First-principles data

amorphous InGaZnO4 of low density (5.53 g/cm³), O atom (bonded to 2 Ga and 1 Zn; 2.57 Å from the defect) at an O vacancy holding one H (charge +1; as H on metal; the missing O was bonded to 1 Ga and 2 Zn; nearest metals Ga at 1.7 Å, Zn at 2.0 Å, Ga at 3.0 Å, Zn at 3.1 Å and Ga at 3.7 Å) by LAK on r2SCAN geometries (remark: such values missed their lab check; a learned potential made the glass; the sign means little, as η is near 1) -> ¹⁷O quadrupole coupling C_Q (eQV_zz/h) -4.03 MHz